* Mg12Pt8Zn5 [R3m]: DFT (r2SCAN) ρ_calc 8.53 g cm⁻³, ΔE vs. competing phases 69 meV per atom, cohesion energy 3.56 eV atom⁻¹, density of states at the Fermi energy 0.35 per eV per atom
* weberite-type Gd3NbO7 [Cmcm]: DFT (r2SCAN) (remark: the magnetic order is undecided) net spin moment 0.00 μB/atom
* KGaAs2O7 [P-1]: DD-r2SCANH with spin-orbit coupling computed band-gap energy 7.13 eV
* AlO12ScW3 [P213]: DFT-PBEsol net spin moment 0.00 μB/atom
* LaRu3SnZr4 [P4/nmm]: DFT (r2SCAN) (remark: the magnetic order is undecided) net spin moment 0.00 μB/atom
* KMg3O15Sb3Ti2 [P-3]: hybrid DFT (HSE06) computed band-gap energy 4.81 eV
* Mg6O8Ti [C2/m], (001)-oriented surface: DFT (r2SCAN) (remark: may be polar) surface energy 3.37 J/m^2
* CaRe9Ru50 [P-62m]: DFT-PBEsol net spin moment 0.00 μB/atom
* CuGaO6Si2 [C2/c]: the study of doping limits (r2SCAN, against HSE06's band edges) n-type dopability limit below the conduction-band minimum (CBM) 2.67 eV
* C14 LuMg2: DFT (r2SCAN) ρ_calc 5.01 g cm⁻³, ΔE vs. competing phases -13 meV per atom, cohesion energy 2.63 eV atom⁻¹, density of states at the Fermi energy 0.76 per eV per atom
* AlHO2 [P63mc]: r2SCAN+rVV10 formation energy from the elements -2.52 eV atom⁻¹ [measured: Al2O3(H2O) (boehmite, Cmcm): formation enthalpy -471 kcal/mol (298 K)]
* Fe8Sc3Ta [P-4m2], (113)-oriented surface: DFT (r2SCAN) surface energy 2.43 J/m^2